We ran MS2 on triclinic RaI3Br in P1 (remark: doubtful: it includes the strain energy of another functional's geometry) and found that its energy of mixing from RaI4 and RaBr4 in the P-1 structure is -23.81 meV/atom.